Computed values

r2SCAN predicts that an O atom (bonded to 1 In and 2 Ga; 2.91 Å from the defect) at interstitial H (charge -1; as a hydroxyl; nearest metals In at 2.6 Å, Zn at 2.6 Å, In at 2.7 Å, Ga at 2.8 Å and Ga at 3.0 Å) in a-In–Ga–Zn–O with cation ratio In:Ga:Zn = 3:2:1 (remark: such values missed their lab check; a learned potential made the glass; it may ionize in a larger cell; metals trap two of the electrons, and in HSE06 such forms are almost never as stable as charge +1) has an electric quadrupole coupling constant C_Q of the O-17 nucleus of 4.34 MHz and an EFG tensor asymmetry of 0.01. harmonic transition-state theory on r²SCAN+rVV10//rev-vdW-DF2 predicts that the reaction (CH3)3CNH2* → (CH3)3CNH* + H* on Mo(110) precovered with 1.1 PhMe per nm² (1.75 nm² cell) (remark: the same calculation in rev-vdW-DF2 missed its lab check on clean surfaces' barriers; any barrier to entering the layer is left out; may be too fast, as any rise to the separated fragments isn't counted) has a base-10 logarithm of the reaction probability per incident gas molecule at 300 °C, if not blocked by the layer of 0.0. ωB97X-D3(BJ) predicts that gaseous CoH(SiH2Cl)Cl(PF3)3 has a magnitude of the dipole moment of 2.45 D. r2SCAN predicts that interstitial O near the interface of SiO2 on the polar faces of 4H-SiC (model 3) (5.6 Å into the 4H-SiC from interface 1, the Si face, (0001), of 4H-SiC against SiO2, bonded to 1 C + 2 Si at charge +2, bonded to 4 Si at charge -2) (remark: one site in one model; a charge may be bound only by the small cell; its depth differs with its charge; the same calculation in HSE06 missed its lab check) has a defect effective U parameter centered on charge state 0 of 3.05 eV and a defect effective U parameter centered on charge state -1 of -1.77 eV. LDA gives Ti:Hf₀.₂₅Zr₀.₇₅O₂ in the antipolar Pbca phase, 6.25 cation% Ti (stress-free, one quasi-random Zr23Hf7Ti2O64 cell) (remark: not checked against measurements) a relative energy with respect to the ferroelectric Pca2_1 phase of -12.4 meV per formula unit. ωB97X-D3(BJ) gives gaseous TeH(hmds)⁺ (doublet, cation of: (bis(trimethylsilyl)amido)hydridotellurium) a stockholder (Hirshfeld) charge on Te of 0.57 e, a Hirshfeld net atomic charge of the lone H substituent at the central Te of 0.05 e, a q_Hirsh(N(SiMe₃)₂) of 0.39 e, a spin population (Hirshfeld) of the tellurium atom of 0.57, a Hirshfeld spin population on the terminal H atom bonded to the central Te of 0.01 and a Hirshfeld spin population on the bis(trimethylsilyl)amido ligand of 0.42. r2SCAN predicts that an interstitial Ni atom in organosilicate glass (SiCOH) with CH3:Si = 1:1 (charge +2, mean over cells' lowest sites) (remark: this method missed its lab check; the glass is a bond-switching model) has a distance between Ni and the closest atom of 1.99 Å. r2SCAN gives beryllium at the carbon position in C1 Ta1 (Fm3̄m) (remark: not checked against measurements) a dissolution energy of Be with bulk Be and diamond as reference states of 1.96 eV. RPBE gives Al1 Sb1 (F4̄3m) (in tension along [100], other stresses relaxed) a Cauchy stress at 30% tensile strain of 13.6 GPa, a Cauchy stress at 32.5% tensile strain of 13.4 GPa and a Cauchy stress at 35% tensile strain of 12.5 GPa. TASK on r²SCAN+rVV10 geometries gives the Mo/o-Hf₀.₅Zr₀.₅O₂/Mo stack in short circuit ((001)-oriented Pca2_1 film, (110)-oriented metal) (8 cation planes thick, ordered alloy, bcc Mo strained to fit the film, abrupt single-domain model, polarization counted from cubic fluorite, with 1/2 F added for each outermost cation at its top interface, polarized away from the top interface) (remark: not checked against measurements) an out-of-plane electric field in the film (negative when opposite to the polarization) of 1.3 MV/cm. LDA on r²SCAN+rVV10 geometries predicts that an unsupported (100) nanosheet comprising 6 cationic layers of orthorhombic Pca21-ZrO₂ (polar axis c, 1×2 cell, bare, doped with 2 Dy for Zr and 1 O vacancy per 51 Å² cell, dopants in the outermost cation layer) (remark: not checked against measurements; the doped film is only metastable) has an E_sol(Dy) per Dy, bixbyite Dy₂O₃ absorbed, monoclinic ZrO₂ expelled of -0.008 eV per Dy and a doping-induced shift of the dopant-side vacuum level relative to the far-side vacuum level of -0.98 eV. HISS predicts that one H sitting in an O vacancy of amorphous In-Si oxide having In:Si = 5:1 (11 sampled sites that can trap electrons, Fermi level at the conduction band minimum) (remark: a learned potential made the glass; not checked against measurements) has a fraction of sites with stable charge state +1 of 100 %. r2SCAN gives W_Si at the C core of the vacancy-type Frank partial in C1 Si1 (P6₃mc) (4H polytype, Burgers vector 1/4[0001], line along ⟨11-20⟩, fault plane (0001), lowest core structure found, one defect per 12.3 Å of line) a nearest-neighbor distance of W at the dislocation core, charge state 0 of 1.98 Å, a Löwdin atomic charge of W at the dislocation core (defect charge state 0) of 1.00 e, a local magnetic moment of W at the dislocation core, charge state 0 (Hirshfeld partitioning) of 1.27 Bohr magnetons, a distance r from the core center, most stable site, charge state 0 of 2.3 Å and a ΔV/V (Voronoi) of its most favorable site in the clean core (q = 0) of 10.4 %. binary-encounter-Bethe (BEB) theory on G0W0 levels//ωB97X-D3(BJ) gives gaseous Rh(NH3) (name: amminerhodium) (remark: not checked against measurements) a total ionization cross section at an incident electron energy of 8 eV of 1.34 Å², a total ionization cross section at an incident electron energy of 10 eV of 3.14 Å², a total ionization cross section at an incident electron energy of 12 eV of 4.67 Å², a total ionization cross section at an incident electron energy of 15 eV of 6.57 Å², a total ionization cross section at an incident electron energy of 20 eV of 8.99 Å² and a total ionization cross section at an incident electron energy of 30 eV of 11.9 Å². HSE06 on r²SCAN geometries gives an In atom (bonded to 4 O; 3.37 Å from the defect) at an O vacancy holding one H (charge +1; as H on metal; the missing O was bonded to 4 In; nearest metals In at 2.1 Å, In at 2.1 Å, In at 2.4 Å, In at 2.5 Å and In at 3.5 Å) in amorphous In2O3 (remark: such values missed their lab check, which had only other elements; a learned potential made the glass) a C_Q (e²qQ/h) of ¹¹⁵In of 286 MHz. HSE06 gives tungsten at the aluminum position in MgAl₂O₄ spinel (Fd3̄m) a 0–0 transition energy for hole capture starting from charge state 0 of 4.04 eV, a Franck–Condon relaxation energy on hole trapping by the 0 charge state of 1.15 eV, a mean phonon energy Eph for capture of a hole by the 0 charge state of 83 meV, a lower bound on the Huang–Rhys factor S for hole capture in charge state 0 of 13.8, a classical barrier ΔEb for non-radiative hole capture in the 0 charge state of 1.82 eV and a peak emission energy Eem for hole capture at charge 0 (if radiative) of 2.89 eV.